DFT results

Q: What does PBE0 give for a neutral Se vacancy in zinc-blende BeSe (F-43m) (32-atom cell)?
A: The computed largest gap near E_F is 3.284 eV and the computed E_LUMO − E_HOMO is 3.284 eV.
In the lab, undoped BeSe (F-43m) shows a band gap of 4.0 eV.

Q: What does r²SCAN+rVV10 give for a neutral vacancy on the Pt sublattice in cubic PtSiS (P213) (24 atoms/cell)?
A: The computed largest gap near E_F is 0.466 eV and the computed E_LUMO − E_HOMO is 0.466 eV.

Task: estimate the PBEsol result for the (11-20) surface of BeZn2SSe2 (P3m1) (3.8 Å film).
Answer: conduction band minimum below the vacuum level 3.06 eV

Q: What does PBEsol give for a neutral vacancy on the Be sublattice (site 1 of 2) in hexagonal MnBe2 (P63/mmc) (36 atoms/cell)?
A: The average nearest-neighbor outward relaxation at the defect site is -0.059 Å and the maximum host-atom displacement Δr_max is 0.064 Å.

Q: What does PBE+D3(BJ) give for a neutral Ta-on-Sn antisite (site 1 of 2) in monoclinic Sn3TaSe8 (P2/m) (24 atoms/cell)?
A: The average nearest-neighbor outward relaxation at the defect site is -0.142 Å and the maximum host-atom displacement Δr_max is 0.308 Å.

Q: What does HSE06@PBE give for a neutral Se vacancy (site 2 of 7) in W4Se7Te (P3m1) (36-atom cell)?
A: The computed largest gap near E_F is 0.946 eV and the computed E_LUMO − E_HOMO is 0.946 eV.

Task: estimate the GW (G0W0@PBE) result for rhombohedral Al2ScGaO6 (R3).
Answer: computed band-gap energy 6.87 eV

Task: estimate the PBE result for the (110) surface of MgLaHg2 (Fm-3m) (5.3 Å film).
Answer: workfunction 3.55 eV